Computed values

compound & symmetry & case & theory & remark & result \\
\hline
polar orthorhombic (Pca21) Hf$_{0.5}$Zr$_{0.5}$O$_2$ with La on 6.25% of the cation sites and H on 3.12% of the anion sites & - & stress-free, single Hf$_{15}$Zr$_{15}$La$_2$O$_{62}$H$_2$ special quasirandom structure, lowest-barrier path found without constraints for polarization reversal in 32 formula units & HSE06 on r²SCAN+rVV10 geometries & not checked against measurements & barrier height for polarization switching 49.8 meV per formula unit \\
diamond cubic elemental silicon & - & chromium at an interstitial site neighboring substitutional gold, charge +1, spin 1, about C3v symmetry, nucleus: Si with 3 Si at 2.33 Å and 1 Au at 2.36 Å, 4.95 Å from the atom with the most spin & DD-PBE0 on HSE06 geometries & may be spin-contaminated & N↑ − N↓ in the atom's Voronoi cell -0.158 electrons \\
near-interface O_i at the GaN(0001)/Al$_2$SiO$_5$ interface & - & 1.3 Å into a-Al$_2$SiO$_5$, interface 2 = N-face (000$\bar{1}$) GaN in contact with Al$_2$SiO$_5$, 2 Al + 1 Si bonding in the +2 charge state, 3 Al bonding in the -2 charge state & HSE & one site in one model; the defect moves or rebonds away from this site & spin-only total magnetic moment of the supercell, charge state +2 2 μ_B; shortest interatomic distance from the O atom to a bonded neighbour, Si, charge state +2 1.601 Å; intrinsic atomic orbital (IAO) partial charge of O in charge state +2 -0.89 e; Hirshfeld spin population of the most spin-polarized atom, N, charge state +2 0.90 μ_B \\
diffusion of the pair of substitutional Zn and a vacancy on Al sites along the Σ5 (310)[001] symmetric tilt grain boundary in CsCl-type IrAl & - & - & RPBE & not checked against measurements & segregation energy relative to the same defect in bulk IrAl (negative = favourable) 0.32 eV \\
wurtzite aluminium nitride & P6$_3$mc & hydrogen at an interstitial site neighboring a lithium dopant on an aluminum site, charge +1, spin 1, about Cs symmetry, nucleus: N with 4 Al at 1.87 to 1.90 Å, 2.91 Å from the atom with the most spin, mean of 2 alike & r²SCAN on HSE06 geometries & the ground state is unsure & ¹⁴N quadrupole coupling constant e²qQ/h 0.30 MHz; N↑ − N↓ in the atom's Voronoi cell 0.058 electrons \\
Br-covered GaAs(110) at a coverage of 4.4 Br atoms/nm², starting from the clean surface & - & removal of one surface atom as GaBr(g), lateral cell area of 1.35 nm² & HSE06//r²SCAN+rVV10 & not checked against measurements; a rebuilt layer, which a real surface needn't reach; an upper bound & minimum removal energy over the sites sampled, any ligands coming from the surface 3.21 eV \\
reaction H$_2$* → 2 H* on Cl-precovered (7.7 nm⁻²), Al/Co-terminated CoAl(110) & - & simulation cell of 0.91 nm² in the surface plane & harmonic transition-state theory on RPBE//rev-vdW-DF2 & the program warned about an electronic state & base-10 logarithm of the per-site reverse rate constant in s⁻¹ at 300 °C and unit coverages -4.4; log10 γ (reaction probability per gas-phase collision with the surface, no blocking by the layer, 300 °C) -14.2 \\
bixbyite yttrium(III) oxide & - & zirconium dopant on an yttrium site neighboring a hafnium dopant on an yttrium site, 0 charge state, on the yttrium site with 6 oxygen neighbors between 2.25 and 2.33 Å & r²SCAN & such values missed their lab check, which had only other elements & Y 3d binding energy shift relative to defect-free bulk in the initial-state approximation (single atom 2.9 Å from the defect centre) 0.21 eV; Y 3d binding energy shift relative to defect-free bulk in the initial-state approximation (single atom 4.9 Å from the defect centre) 0.15 eV; Y 3d binding energy shift relative to defect-free bulk in the initial-state approximation (single atom 5.0 Å from the defect centre) 0.07 eV \\
amorphous oxide with a metal composition of In:Ga:Zn = 1:4:1 & - & Zn atom (bonded to 5 O; 2.66 Å from the defect) at an O vacancy holding two H (charge +2; as one H on metal and a hydroxyl; the missing O was bonded to 3 Ga and 1 Zn; nearest metals Ga at 1.8 Å, Ga at 2.0 Å, Ga at 2.4 Å, Zn at 2.7 Å and Ga at 3.5 Å) & r²SCAN & not checked against measurements; a learned potential made the glass; without the cell's charged background, about 0.2 eV higher per unit of positive charge; with the core hole its sign may differ & ΔE$_B$(Zn 1s, initial state) with respect to the pristine-film Zn average 0.48 eV; initial-state chemical shift of the Zn 1s XPS binding energy from the same atom's defect-free value 0.18 eV \\
amorphous oxide with a metal composition of In:Ga:Zn = 1:3:2 & - & In atom (with a share of the trapped electrons; neighbours O at 2.09, 2.10, 2.22 and 2.26 Å; nearest metal Ga at 2.68 Å; 2.65 Å from the defect) at interstitial H (charge -1; as a hydroxyl; nearest metals Ga at 2.4 Å, Zn at 2.4 Å, In at 2.7 Å, Ga at 3.0 Å and Ga at 3.0 Å) & r²SCAN & a learned potential made the glass; metals trap two of the electrons, and in HSE06 such forms are almost never as stable as charge +1 & excess s-electron population in the atomic sphere over that of the same atom in the absence of the defect 0.07 \\
CH$_2$NH$_2$* dissociation to CH$_2$* + NH$_2$* on Mo$_5$Si$_3$(110)-Si & - & - & harmonic transition-state theory on optB88-vdW//rev-vdW-DF2 & the same calculation in rev-vdW-DF2 missed its lab check on barriers & lg(k$_{fwd}$/s⁻¹) at 200 °C 1.8; lg(k$_{fwd}$/s⁻¹) at 300 °C 3.8; lg(k$_{fwd}$/s⁻¹) at 400 °C 5.2; base-10 logarithm of the per-site reverse rate constant in s⁻¹ at 300 °C and unit coverages -4.6 \\
adsorbate-free TiN(100) & - & one impact of a neutral 15 eV Ar atom, impinging along the normal, 0.1 Å off the middle of the widest gap between top atoms, lateral distances 1.40 Å and 1.58 Å to two N atoms at the top, 0 K slab, when the force on the projectile peaks & PBEsol on r²SCAN geometries & not checked against measurements; one trajectory, not a mean & potential energy relative to the slab at rest and the projectile at infinity 8.60 eV \\
amorphous In-Zn oxide (In:Zn = 1:5) & - & Zn atom (bonded to 4 O; 4.00 Å from the defect) at an O vacancy holding one H (charge +1; as H on metal; the missing O was bonded to 4 Zn; nearest metals Zn at 1.9 Å, Zn at 2.0 Å, Zn at 2.1 Å, Zn at 3.1 Å and Zn at 3.1 Å) & r²SCAN & not checked against measurements; a learned potential made the glass; without the cell's charged background, about 0.2 eV higher per unit of positive charge; with the core hole its sign may differ & ΔE$_B$(Zn 1s, initial state) with respect to the pristine-film Zn average -0.03 eV; initial-state chemical shift of the Zn 1s XPS binding energy from the same atom's defect-free value 0.09 eV \\
fluorinated ($\bar{1}$11)-oriented slab of monoclinic ZrO$_2$ with 18.0 × 10¹⁴ fluorine atoms per cm² & - & top Zr atom (originally bonded to 6 F; already out on the surface, 6.4 Å from its lattice site) carrying 4 tfac (the surface has 4 F fewer; tfac = trifluoroacetylacetonate), after surface restructuring, in a cell of 1.33 nm² & r²SCAN+rVV10 & a state may be metastable; crowded by its periodic images; includes a rearrangement of the surface; the surface has many rebuilt forms, and lower ones may exist; the surface is metastable, as it has a lower form & Bader charge on Zr 2.77 e; sum of the Bader charges of the ligands -2.53 e; displacement of the Zr atom away from the surface 0.45 Å; shortest bond length between the Zr atom and the surface 2.11 Å; residual coordination number of the Zr atom to the surface 1 \\
gaseous In(SiCl3)Cl2 & - & name: dichloro(trichlorosilyl)indium & G0W0@ωB97X-D3(BJ)//ωB97X-D3(BJ) & not checked against measurements & BE of occupied level 2 (levels counted from the highest, degeneracies grouped) 11.6 eV; BE of occupied level 3 (levels counted from the highest, degeneracies grouped) 12.1 eV; BE of occupied level 4 (levels counted from the highest, degeneracies grouped) 12.4 eV; BE of occupied level 5 (levels counted from the highest, degeneracies grouped) 12.8 eV; BE of occupied level 6 (levels counted from the highest, degeneracies grouped) 13.4 eV; BE of occupied level 7 (levels counted from the highest, degeneracies grouped) 14.0 eV \\
gaseous CF4 & - & name: carbon tetrafluoride & binary-encounter-Bethe (BEB) theory on G0W0 levels//ωB97X-D3(BJ) & not checked against measurements & electron-impact total ionization cross section (TICS) at 500 eV 3.83 Å²; electron-impact total ionization cross section (TICS) at 1000 eV 2.47 Å² \\
planar-constrained hexagonal h-GaN with 12.5% of the cations replaced by Zn and 12.5% by Sn & - & zero external stress, random alloy modelled by one Ga$_{36}$Zn$_6$Sn$_6$N$_{48}$ SQS & r²SCAN+rVV10 & - & average effective coordination number of Ga 3.5; mean interatomic distance from Ga to its bonded neighbors 1.940 Å; average effective coordination number of Sn 4.4; mean interatomic distance from Sn to its bonded neighbors 2.082 Å; average effective coordination number of Zn 3.4; mean interatomic distance from Zn to its bonded neighbors 2.006 Å \\
amorphous gallium-zinc oxide (1:5 Ga:Zn) & - & Zn atom (bonded to 5 O; 2.60 Å from the defect) at interstitial H (charge +1; as a hydroxyl; nearest metals Zn at 2.4 Å, Zn at 2.5 Å, Zn at 2.6 Å, Zn at 2.8 Å and Zn at 2.8 Å) & LAK on r²SCAN geometries & such values missed their lab check; a learned potential made the glass & nuclear quadrupole coupling constant C_Q of ⁶⁷Zn 16.2 MHz \\
gallium(III) phosphide & F$\bar{4}$3m & interstitial nickel at the 90° Shockley partial with an phosphorus core, Burgers vector 1/6⟨112⟩, line along ⟨110⟩, glide plane (111), core structure: glide set, with the double-period reconstruction, one defect per 15.4 Å of line & HSE06 on r²SCAN geometries & the same calculation in r2SCAN missed its lab check in Si; includes the potential of a charged line, which depends on the cell & dislocation binding energy with the Fermi level at the middle of the band gap, positive if attractive, defect charge 0 in the bulk and -2 at the dislocation core 1.12 eV \\
CF$_3$C(O)CC(CF$_3$)O on the (100) surface of rhodium & - & - & optB88-vdW//rev-vdW-DF2 & the same calculation in rev-vdW-DF2 missed its lab check & formation energy referenced to gas-phase H$_2$O, CH$_4$, HF and H$_2$ 7.87 eV \\
organosilicate glass (SiCOH) with one methyl group to three Si (modelled as Si30C10O55H30) & - & reaction Si-O + CH3OH → Si-OCH3 + H-O of one molecule with one Si-O bond, at one 1.62 Å bond picked for a low transition state, with the attacked Si bonded to 4 O, and the leaving O to 2 Si at an angle of 122° to the bond, before the molecule comes & r²SCAN+rVV10 & the glass is a bond-switching model & net Bader charge of the silicon atom under attack 3.26 e; Bader charge q(O) of the leaving atom -1.63 e \\
wurtzite-structure GaN containing 16.7 at.% beryllium and 16.7 at.% germanium relative to total cations & - & fully relaxed, single Ga$_{32}$Be$_8$Ge$_8$N$_{48}$ SQS, single domain & r²SCAN & not checked against measurements & stiffness matrix element C11 362 GPa; stiffness matrix element C12 121 GPa; stiffness matrix element C13 90 GPa; stiffness matrix element C33 398 GPa; stiffness matrix element C44 103 GPa \\
Ni-decorated Σ7 twist boundary on (111) in face-centered cubic Cu & - & boundary loaded with 0.86 solute atoms per nm² & GGA-PBEsol & the same calculation in r2SCAN missed its lab check; the solute's site lies off the boundary plane & minimum segregation energy over all sites, relative to the most stable bulk Cu site (negative if bound) 0.02 eV \\
dissociation of adsorbed CH$_3$CH(CH$_3$)OH into adsorbed CH$_3$C(CH$_3$)OH and H on CH$_2$CHCHCH$_2$-precovered Ru(0001) (2.0 CH$_2$CHCHCH$_2$ per nm²) & - & simulation cell of 1.02 nm² in the surface plane & rev-vdW-DF2 & this method missed its lab check on clean surfaces' barriers & activation energy from the adsorbed reactant 0.95 eV; change in apparent activation energy relative to the clean surface, both measured from the gas phase 0.33 eV \\
substitutional N at the Si site near the interface between SiO$_2$ and the polar faces of 4H-SiC & - & interface 2: SiO$_2$ on C-face 4H-SiC(000$\bar{1}$), depth in SiC: 0.6 Å, nearest neighbors of site: 4 C & HSE & one site in one model; includes a wider rearrangement of the stack; this method missed its lab check & Fermi level above the 4H-SiC VBM at which charge states +1 and 0 have equal formation energy 1.86 eV; thermodynamic charge-transition level ε(+1/0) below the conduction-band minimum of 4H-SiC 1.27 eV; trap energy E$_T$ − E$_V$ for the +1/0 transition, with respect to the a-SiO$_2$ valence band 4.21 eV; trap level (+1/0) below E$_C$ of a-SiO$_2$ 3.26 eV; Fermi level above the 4H-SiC VBM at which charge states 0 and -1 have equal formation energy 2.55 eV; thermodynamic charge-transition level ε(0/-1) below the conduction-band minimum of 4H-SiC 0.58 eV \\
amorphous indium-zinc oxide (1:3 In:Zn) & - & Zn atom (with a share of the trapped electrons; neighbours O at 2.06 and 2.08 Å; H at 1.60 Å; nearest metal Zn at 2.61 Å; 1.48 Å from the defect) at an O vacancy with one H 2.5 Å away (charge -1; as H on metal; the missing O was bonded to 1 In and 3 Zn; the metals nearest to the vacant site are Zn at 1.5 Å, Zn at 1.7 Å, In at 2.1 Å, Zn at 2.1 Å and Zn at 3.1 Å) & r²SCAN & such values missed their lab check; a learned potential made the glass; it may ionize in a larger cell; metals trap two of the electrons, and in HSE06 such forms are almost never as stable as charge +1; the sign means little, as η is near 1 & nuclear quadrupole coupling constant C_Q of ⁶⁷Zn -18.2 MHz; η$_Q$ 0.98 \\
molybdenum monophosphide & P$\bar{6}$m2 & carbon at an interstitial site, lowest-energy site, C referenced to CH$_4$ with H$_2$ as by-product & RPBE on rescaled r²SCAN geometries & not checked against measurements & solution energy without ZPE correction 5.14 eV; E$_{sol}$ incl. r2SCAN ZPE 4.59 eV \\
tantalum mononitride & P$\bar{6}$2m & migration of the silicon interstitial & r²SCAN & not checked against measurements; a lower path may be missing & migration energy along [001] 3.42 eV; upper bound on the migration barrier for three-dimensional diffusion 3.79 eV; migration barrier for purely interstitial diffusion, without occupying a host lattice site 0.99 eV \\
2H-tungsten disulphide & - & hydrogen at an interstitial site neighboring a niobium dopant on a tungsten site, 2H, lattice fixed at experiment, q = 0, C2v & HSE & - & interatomic distance d_H–W from the defect H, averaged over 2 adjacent W atoms 1.836 Å \\
anatase TiO2 & I41/amd & Co on Ti's site, charge 0, spin 1/2, about C2v symmetry, nucleus: Co with 6 O at 1.77 to 1.92 Å, part of the defect and with the most spin & DD-PBE0 on HSE06 geometries & transition-metal guests' couplings missed their lab check; a lower, rearranged state exists; the orbital term is left out, and may be large & one-third of the trace of the ⁵⁹Co hyperfine tensor -119 MHz; anisotropic ⁵⁹Co hyperfine parameter b (A∥ = a + 2b) -170 MHz \\
alpha-germanium & - & lithium at an interstitial site, at the measured lattice, charge +1, Td symmetry, atom: the defect's Li, with 10 Ge as neighbours & r²SCAN & - & on-site IFC along the stiffest principal axis (rest of the lattice fixed) 3.21 eV/Å²; second-largest eigenvalue of the single-atom Hessian (all other atoms frozen) 3.18 eV/Å²; smallest eigenvalue of the on-site force-constant matrix with all other atoms held fixed 3.11 eV/Å² \\
zinc-blende carborundum & - & vanadium dopant on a silicon site, 3C polytype, charge 0, spin 1/2, about D2d symmetry, nucleus: Si with 4 C at 1.88 to 1.89 Å, 3.09 Å from the atom with the most spin, mean of 4 alike & HSE & the isotropic part lacks core polarization & isotropic HFCC of ²⁹Si -0.52 MHz; ²⁹Si anisotropic HFCC A$_{aniso}$ (A∥ = A$_{iso}$ + 2A_aniso) -0.41 MHz \\